Compound, Space group, Case, Theory, Remark, Substitution energy [eV]
AgZnGa, P3m1, "Al substituting for Ga, 1 in 9", HSE06, -, -0.01
Pd5GaP, P4/mmm, "Al_Ga, substituted fraction x = 1/4", BEEF-vdW, -, -0.57
YPdGe2, C2/m, "Au substituting for Pd, 1 in 8", vdW-DF3-opt1, doubtful: it includes the strain energy of another functional's geometry, 0.91
Ta2WSnS8, P1, "P_S (site 4 of 8), substituted fraction x = 1/16", rVV10, -, 1.21
Ti4TaRu, C2/m, "Hf_Ti (next to 1 Ru), substituted fraction x = 1/24", PET-MAD-S 1.6 (machine-learned potential), -, 0.37
ScMo3Fe8, P3m1, "Ti substituting for Mo (next to 12 Fe and 4 Mo), 1 in 9", PET-OMat-S (machine-learned potential), -, -0.75
Ta4Ir5, I4/mmm, "Ag_Ir (next to 6 Ir and 6 Ta), substituted fraction x = 1/15", r2SCAN+rVV10, -, 2.64
CaSiN2, Pna21, "S_N (site 2 of 2), substituted fraction x = 1/16", HSE06, doubtful: it includes the strain energy of another functional's geometry, 2.93
V3Mo3B4, C2, "Ti_V (6-fold site), substituted fraction x = 1/9", r2SCAN, -, -0.33
keithconnite (Pd20Te7), -, "Pt_Pd (site 3 of 4), substituted fraction x = 1/20", PBEsol, -, 0.50
Mo2GaC MAX phase, P63/mmc, "S substituting for C, 1 in 8", HSE06, -, 1.26
Ti2VMoC4, R3m, "Mn_V, substituted fraction x = 1/4", r2SCAN+rVV10, -, 1.36
Ba2BiTaO6, C2/m, "Cr substituting for Bi, 1 in 4", r2SCAN, -, -2.37
LaZr4Se8, R-3m, "Br_Se (3-fold site), substituted fraction x = 1/16", vdW-DF-cx, doubtful: it includes the strain energy of another functional's geometry, -0.22
Cu3VS2Te2, Cmm2, "Ag_Cu (site 2 of 2), substituted fraction x = 1/12", TM, doubtful: it includes the strain energy of another functional's geometry, 0.45
CuSbSnS4, Imma, "Pb_Sn, substituted fraction x = 1/4", MACE-MPA-0 (machine-learned potential), -, 0.48
ordered Hf0.2Ti0.8N, I4/mmm, "Bi_Hf, substituted fraction x = 1/5", r2SCAN, -, 9.31
Co8N, Fm-3m, "P_N, substituted fraction x = 1/4", PBEsol, -, 1.23
ErPd2Si2, I4/mmm, "Ca_Er, substituted fraction x = 1/5", MACE-MPA-0 (machine-learned potential), -, 0.79
SrMg2Pt, R3m, "Ir substituting for Pt, 1 in 8", HSE06, -, 1.28
ScSbSe2Te, P1, "Br substituting for Te (next to 2 Sb and 1 Sc), 1 in 6", r2SCAN+D3(BJ)-ATM, -, 0.07
K2Ti2O5, C2/m, "N_O (next to 1 Ti), substituted fraction x = 1/20", r2SCAN+D3(BJ), doubtful: it includes the strain energy of another functional's geometry, 5.51
wurtzite MgTe, P63mc, "Y_Mg, substituted fraction x = 1/24", mBEEF, doubtful: it includes the strain energy of another functional's geometry, 0.81
Ta2PdS6, C2/m, "In substituting for Pd, 1 in 5", BEEF-vdW, doubtful: it includes the strain energy of another functional's geometry, 0.64
ordered ScRu2Ga0.5Al0.5, P4/mmm, "Cd_Ga, substituted fraction x = 1/4", r2SCAN, -, 1.93
Ti2AlN, P63/mmc, "Nb substituting for Ti, 1 in 16", PET-MAD-S 1.6 (machine-learned potential), -, 0.87
CdHg2S3, C2, "Ga_Hg, substituted fraction x = 1/8", r2SCAN+D4, doubtful: it includes the strain energy of another functional's geometry, 0.14
YPd5Ga, P4/mmm, "Al_Ga, substituted fraction x = 1/4", HSE06, -, -0.44
Ta4ZnC2P, P-6m2, "Ge_C, substituted fraction x = 1/8", PET-OMAD-S (machine-learned potential), -, 3.74
α-NiMoO4, -, "W_Mo (site 1 of 2), substituted fraction x = 1/4", optB88-vdW, doubtful: it includes the strain energy of another functional's geometry, -0.76
In6As5Sb, C2, "Pb_In (next to 4 As), substituted fraction x = 1/24", PBEsol, doubtful, 0.94
ordered Ge0.2Si0.8O2, Cm, "N_O (site 3 of 7), substituted fraction x = 1/20", r2SCAN, -, 5.32